compound  symmetry  system  functional  remark  result
GaInO4Zn  R3m  As substituting for O (AsO), ordered model, O site with 1 Ga and 3 Zn neighbors, q = -1, without phonon-carrier scattering, isotropic average  HSE06 (partly with r2SCAN force constants) + T-matrix and Boltzmann transport  the same calculation in r2SCAN missed its lab check on dopants that give free carriers; the defect's scattering is probably a little low; the change in the bonds probably reaches beyond the atoms calculated; the real, disordered material conducts heat much less well  kL (300 K, defect conc. 1e17 cm⁻³) 24.6 W m⁻¹ K⁻¹; kL (300 K, defect conc. 1e18 cm⁻³) 24.4 W m⁻¹ K⁻¹; κ_lat(300 K) at a defect concentration of 1×10¹⁹ cm⁻³ 22.8 W m⁻¹ K⁻¹; lattice thermal conductivity (LTC) with 1 × 10^20 defects/cm^3 at T = 300 K 17.3 W m⁻¹ K⁻¹; lattice thermal conductivity at 300 K for a defect concentration of 1 × 10²¹ cm⁻³ 9.48 W m⁻¹ K⁻¹
4H-CSi  P6_3mc  Ta substituting for C (TaC), 4H, C(k) site, charge state +2, 1 unpaired electron, off-center Ta, free-carrier scattering neglected, defect concentration 1×10²⁰ cm⁻³, directionally averaged  HSE06 (partly with r2SCAN force constants) + T-matrix and Boltzmann transport  the same calculation in r2SCAN missed its lab check on dopants that give free carriers; the defect's scattering is probably a little low; leaves out scattering by the defect's spin or reorientation; from a small supercell, whose images affect the defect strongly  lattice thermal conductivity at 300 K with defect scattering from force-constant changes only 195 W m⁻¹ K⁻¹